Formula	Symmetry	Theory	Remark	Formation energy from the elements [eV/atom]	expt.
WMoTe4	Pmma	r²SCAN	doubtful: it includes the strain energy of another functional's geometry	-0.2	-
Li₂AgF₃	P3̄m1	PBE	doubtful: it includes the strain energy of another functional's geometry	-2.3	-
InB₃P₂Sb₂	R3m	r²SCAN	-	0.1	-
ordered Sn₀.₅Si₀.₅C₂	P3m1	PBE	-	0.9	-
Al3InN4	C2/m	SevenNet-l3i5 (machine-learned potential)	-	-0.7	-
ordered HfSe₁.₅Te₀.₅	P3m1	r2SCAN+D3(BJ)	-	-1.2	-
CuSc2PbO6	P-6m2	LDA	doubtful: it includes the strain energy of another functional's geometry	-2.3	-
L12-ordered Fe₃Au	-	PBEsol	-	0.1	-
MgHfO₃ (magnesium hafnate)	R3c	PBEsol	-	-3.2	-
Pb₂AsI	Amm2	rev-vdW-DF2	-	-0.2	-
Er₄Co₂P₅	P3̄m1	PBE	-	-1.3	-
SnSi₂Ge₃	Cc	revPBE	-	0.1	-
Hf3ZrO8	P1	AM05	doubtful: it includes the strain energy of another functional's geometry	-3.5	-
Ta₂O₅ (tantalum pentoxide)	Pbam	PBEsol	doubtful: it includes the strain energy of another functional's geometry	-2.8	Ta2O5 (phase not stated): formation enthalpy = -2027 kJ/mol
EuNi₂Si	Pnma	PBE+U	-	-0.4	-
Ni₃Sn₂Sb₂	Cm	PBE	doubtful: it includes the strain energy of another functional's geometry	-0.1	-